Computed values

Crystal  Space group  Case  Theory  Result
Mg3SSeTe  P3m1  -  revPBE  theoretical width of the largest electronic gap close to EF 1.619 eV; theoretical electronic gap between occupied and empty levels 1.619 eV
Sr2ZnWO6  P21/c  (010) surface, 5.6 Å film  PBE0@PBE  VBM depth below vacuum 6.89 eV